DFT results

[PET-MAD-S 1.6 (machine-learned potential)] In4P3Sb (R3m): bulk elastic modulus = 58 GPa
[DFT-r2SCAN] CaMg2Ga4 (I4/mmm): length of lattice vector a = 7.003 Å, unit-cell edge length c = 5.699 Å, density = 4.367 g/cm³, mean nearest-neighbour distance = 2.789 Å
[DFT-PBEsol] Ba3W2N6 (I4/mmm): bulk elastic modulus = 117 GPa
[TM] Cu4Ni2Sn3Sb3 (R32) (remark: doubtful: the cell isn't fully relaxed): formation energy per atom = -0.2 eV/atom
[r2SCANh] nickel oxide (NiO) (#166): max. atomic spin moment m_s = 1.673 μB [experimental value: ordered moment 1.8 μB (NaCl type, rhombohedrally distorted, for Ni)]
[DFT-r2SCAN] hafnium selenide (HfSe) (#109): volume per atom = 19 Å³/atom
[PET-MAD-S 1.6 (machine-learned potential)] Ag-Au-In compound AgAu₅In₂ (#139): volume per atom = 19 Å³/atom
[DFT-HSE06] silver indium bismuth iodide (AgIn₂BiI₆) (#146): lowest zone-center optical phonon frequency (negative if imaginary) = 21.18 cm⁻¹
[DFT-r2SCAN] ScCu5 (F-43m): near-Fermi-level density of states (DOS, window half-width ≈ 0.2 eV) = 0.584 states/eV per atom
[MACE-MPA-0 (machine-learned potential)] CrCoPd2 (P4/mmm): lowest zone-center optical phonon frequency (negative if imaginary) = 111.2 cm⁻¹
[PET-OMat-S (machine-learned potential)] Ti-Ru-Cu compound Ti₄RuCu (#123): bulk elastic modulus = 134 GPa
[Stillinger-Weber (force field)] Cd₅SSeTe₃ (#160), uniaxially strained by +0.8% along [0001]: lowest zone-center optical phonon frequency (negative if imaginary) = 33.24 cm⁻¹
[PET-MAD-S 1.6 (machine-learned potential)] Pb₄SSe₂Te (#123), (001) biaxial strain, ε = -1%: volume per atom = 30 Å³/atom
[TPSS] BaSrPd₂Si₂Ge₄ (#38) (remark: doubtful: it includes the strain energy of another functional's geometry): mixing enthalpy with respect to I4mm BaPdSiGe₂ and I4mm SrPdSiGe₂ = 1.239 meV atom⁻¹
[DFT-r2SCAN] Cd₂N₂SeS₅ (#1) (remark: doubtful: it includes the strain energy of another functional's geometry): formation energy per atom = 0.2 eV/atom
[DFT-PBEsol] Sc₄Rh₄Te₃S (#215): bulk elastic modulus = 124 GPa
[DFT (LDA)] YAg4Zn2 (I4/mmm): formation energy per atom = -0.2 eV/atom
[DFT-HSE06] barium cadmium nitride (BaCd₂N₂) (#164): volume per atom = 18 Å³/atom
[SG4] lithium nickel phosphide (LiNi₂P₂) (#139): near-Fermi-level density of states (DOS, window half-width ≈ 0.2 eV) = 0.513 states/eV per atom
[PET-OMat-S (machine-learned potential)] tantalum ruthenium phosphide (TaRuP) (#216): longitudinal sound velocity v_l (polycrystalline) = 5.083 km/s, polycrystalline transverse sound velocity = 2.295 km/s, Debye characteristic temperature from elastic data = 300.9 K
[LDA+U] Ni₄SnSiO₈ (#216), pressurized to 8 GPa: volume per atom = 9 Å³/atom
[DFT-PBEsol] Au7Zn (Fm-3m): volume per atom = 17 Å³/atom
[DFT-HSE06] Mg-Ti-Ir-Zn compound MgTiIrZn (#216): volume per atom = 15 Å³/atom
[rev-vdW-DF2] scandium indium gallium sulfide (Sc₂InGaS₆) (#6): volume per atom = 24 Å³/atom
[DFT-r2SCAN] V-Co compound VCo (#11): density = 7.947 g/cm³, mean nearest-neighbour distance = 2.334 Å, length of lattice vector a = 2.552 Å, unit-cell edge length b = 4.135 Å, unit-cell edge length c = 4.382 Å, β (conventional cell) = 96.69 degrees
[DFT-HSE06] LuMgNO (#123), (110) biaxial strain, ε = +2%: computed minimum vertical band gap = 2.090 eV
[DFT-r2SCAN] MnFePt2 (I-4m2): formation energy per atom = -0.4 eV/atom
[PET-OMat-S (machine-learned potential)] SnSi₄Ge (#8): frequency of the highest optical mode at Γ in the computed cell = 462.8 cm⁻¹
[PBEsol+DMFT] calcium manganese arsenide (CaMn₂As₂) (#164), (0001) biaxial strain, ε = +3% (remark: not the ground state): maximum dynamically screened moment of a d shell in the paramagnetic state = 4.120 μB, largest instantaneous d-shell magnetic moment = 4.192 μB
[DFT-r2SCAN] YRhPtAu (Pmmm): volume per atom = 17 Å³/atom
[Hartree-Fock] potassium lanthanum niobium oxide (KLa₂NbO₆) (#12), (010) biaxial strain, ε = +3%: energy difference ΔE with respect to the unstrained lattice = 16.62 meV atom⁻¹, half-trace of the in-plane stress tensor (compression negative) = 4.895 GPa
[DFT-r2SCAN] MgZnSn (P63/mmc): density = 5.653 g/cm³, mean nearest-neighbour distance = 2.869 Å, length of lattice vector a = 4.825 Å, unit-cell edge length c = 6.072 Å, mean bond length between the Mg site and its 12 nearest neighbours = 3.150 Å